DFT results

| Crystal | Space group | Method | Result |
|---|---|---|---|
| CaPt4P2 | P42/mnm | r2SCAN | imaginary dielectric function ε2 (interband only) at 0.5 eV 77; imaginary dielectric function ε2 (interband only) at 0.75 eV 56; imaginary dielectric function ε2 (interband only) at 1 eV 32; imaginary dielectric function ε2 (interband only) at 1.25 eV 32; imaginary dielectric function ε2 (interband only) at 1.5 eV 23; imaginary dielectric function ε2 (interband only) at 2 eV 18 |
| C15H11NO2S | P-1 | r²SCAN+rVV10 | mean atoms-in-molecules (AIM) basin volume for C 10.0 Å3; mean atoms-in-molecules (AIM) basin volume for H 6.6 Å3; mean atoms-in-molecules (AIM) basin volume for O 18.9 Å3; mean atoms-in-molecules (AIM) basin volume for N 11.3 Å3; mean atoms-in-molecules (AIM) basin volume for S 24.1 Å3 |
| Mg5Pt6Sn | Cmmm | r2SCAN | elastic stiffness constant C44 82.6 GPa; elastic stiffness constant C55 82.6 GPa; elastic stiffness constant C66 92.5 GPa |
| SrVO3 | P21/m | HSE06 | largest magnitude of the magnetisation integrated over one V-centred atomic sphere 0.74 Bohr magnetons |
| Ce3Pt5Si | Imma | r2SCAN | mean atomic volume 20 Å3/atom |
| Mg3Rh4Si | I4/mmm | r2SCAN | shortest Mg–Rh bond length 2.57 Å; shortest Rh–Si bond length 2.57 Å |
| Ca2YGa8 | Immm | r2SCAN | average Ca Bader charge 1.39 e; average Y Bader charge 1.66 e; average Ga Bader charge -0.56 e |
| CaLa4Ru2 | P21/m | r2SCAN | product of resistivity and electron mean free path along the least favourable axis 56.7 ×10⁻¹⁶ Ω m²; spin polarisation of the current -16 % |